Simulation summary

Boltzmann equation in r2SCAN gives β-Ge3N4 a relative coherence contribution to the lattice thermal conductivity at room temperature (BTE, r2SCAN) of 0.29 %, a lattice thermal conductivity anisotropy ratio κ_max/κ_min at room temperature (BTE, r2SCAN) of 2.69, a smallest principal value of the lattice thermal conductivity tensor at room temperature calculated with the r²SCAN functional of 39.0 W/m-K, a mean relative phonon linewidth at room temperature (BTE, r2SCAN) of 0.22 % and a Tr(κ_L)/3 at room temperature from DFT (r2SCAN) and the Boltzmann transport equation of 60.90 W/m-K.
r2SCAN meta-GGA predicts that Li2SnSe3(101) surface (space group Cc) has a surface energy σ of 0.44 J m⁻².
r2SCAN+U predicts that Rb2NaVOF5 (space group I4mm) has a ΔE_f of -3.06 eV/atom.
DFT (PBEsol) predicts that NaCl-type PaC has a ΔE_f of -0.45 eV/atom.
r2SCANh gives dolomite-type BaTi(BO3)2 (remark: without LO-TO splitting) a highest Γ-point phonon frequency of 1249 cm^-1.
r2SCAN meta-GGA predicts that Ta4MoFe (space group P4/mmm) has a maximum atomic magnetic moment μ_max of 1.64 Bohr magnetons, a saturation magnetic polarisation J_s of 0.00 T, a magnitude of the spin polarization at the Fermi level of 0.00 % and a FM stabilisation energy against the most favourable competing order of -8 meV per magnetic atom.
r2SCAN meta-GGA predicts that Ho3P2S (space group Immm) has a modulus of rigidity (G) of 69 GPa and an E-modulus of 168 GPa.
r2SCAN meta-GGA predicts that antiperovskite Fe3GaC(01-12) surface has a work function of 4.40 eV.
G0W0@r2SCAN predicts that Co2GaGe2 (space group P-3m1) has a G0W0 electron lifetime at 2 eV of 8.6 fs, a mean free path for inelastic scattering of 2 eV electrons at the G0W0 level of 5.4 nm, a mean free path for inelastic scattering of 5 eV electrons at the G0W0 level of 2.6 nm, a quasihole lifetime at 2 eV from one-shot GW of 3.1 fs and a hot-hole inelastic mean free path λ_h at 2 eV from one-shot GW of 0.5 nm.
r2SCAN+U predicts that Li3Ni4SbO8 (space group C2/m) has a bulk elastic modulus of 141 GPa.
r2SCAN meta-GGA gives Mg2AuTaO6 (space group P2_1/m) a density of 7.64 g/cm3, a decomposition energy ΔE_d (compound minus competing phases) of 120 meV/atom and a cohesive energy of 5.40 eV/atom.
Boltzmann transport at a constant relaxation time (r2SCAN's bands fitted to HSE06's, with spin-orbit coupling) gives CuBS2 (space group I-42d) (temperature: 600, bands: hse06, doping: 21) a thermoelectric power for 10²¹ holes/cm³ at 600 K assuming a constant relaxation time of 156 μV K⁻¹, a conductivity mass for p-type doping of 10²¹ cm⁻³ at 600 K of 1.33 m_e, a N_v*K* at 600 K for a hole density of 10²¹ cm⁻³ of 3.8, a p-type PF_max (600 K, τ = 10 fs) of 51.4 μW/(cm K²), a (S²σ)_max for hole doping along the highest-PF axis (CRTA, τ = 10 fs, T = 600 K) of 56.4 μW/(cm K²) and a ratio of the maximum p-type power factor along the best axis to the worst-axis power factor at the same carrier concentration and 600 K of 1.4.
Meep, on r2SCAN predicts that Pt has a wire-grid polarizer extinction ratio at 365 nm of 26.1 dB and an optical transmission through the wire-grid polarizer (WGP) at 365 nm of 72 %.
r2SCAN+rVV10 predicts that Sc3AsTe (space group P2_1/m) has a modulus of rigidity (G) of 43 GPa and an E-modulus of 108 GPa.
Boltzmann transport at a constant relaxation time (r2SCAN's bands fitted to HSE06's, with spin-orbit coupling) gives Bi3InSe6 (space group R3m) (temperature: 900, bands: hse06, doping: 19) a Seebeck coefficient at 900 K and a hole concentration of 10¹⁹ cm⁻³ in the constant relaxation time approximation of 151 μV K⁻¹, a m*_cond (10¹⁹ holes/cm³, 900 K) of 0.80 m_e, a N_v*K* for 10¹⁹ holes/cm³ at T = 900 K of 0.6, a p-type PF_max (900 K, τ = 10 fs) of 24.0 μW/(cm K²), a (S²σ)_max for hole doping along the highest-PF axis (CRTA, τ = 10 fs, T = 900 K) of 31.3 μW/(cm K²) and a ratio of the maximum p-type power factor along the best axis to the worst-axis power factor at the same carrier concentration and 900 K of 3.3.
r2SCAN, from the Fermi surface gives L12 Cu3Au (space group Pm-3m) an average plasma frequency of 7.58 eV.